Simulation summary

Crystal & Space group & Case & Theory & Remark & q$_{min}$ (most negative stable charge) [e] \\
\hline
hafnia (HfO$_{2}$) & Pca2$_{1}$ & defect pair of a F dopant on an O site and a La dopant on a Hf site (F$_{\mathrm{O}}$–La$_{\mathrm{Hf}}$) & HSE06 & shallow levels aren't counted & -2 \\